Computed values

HfZrO4 (P21), Ba on Hf's site, an ordered alloy, in the growth that favours it most, with chemical potentials relative to the elements of -5.74 eV for Ba and -9.21 eV for Hf
functional: r2SCAN with HSE06 band edges
remark: not converged with the cell's size; not checked against measurements
formation energy with Fermi level at valence band top (charge 0): 5.18 eV
formation energy with Fermi level at valence band top (charge -2): 8.22 eV
formation energy with Fermi level in mid gap: 2.52 eV

Al7BN8 (Cm, #8), Ir_Al center, ordered alloy, Wyckoff 4b, NN: 4 N, d_avg = 1.90 Å, growth limit of lowest defect formation energy, Δμ(Ir) = 0 eV, Δμ(Al) = -2.23 eV vs. elements
functional: r2SCAN with HSE06 band edges
remark: the host itself is unstable; the chemical potentials are unsure; not checked against measurements
formation energy with Fermi level at valence band top (charge +2): 0.81 eV
formation energy with Fermi level at valence band top (charge +1): 2.54 eV
formation energy with Fermi level at valence band top (charge 0): 4.80 eV
formation energy with Fermi level at valence band top (charge -1): 7.70 eV
formation energy with Fermi level at valence band top (charge -2): 11.18 eV
formation energy with Fermi level at valence band top (charge -3): 15.31 eV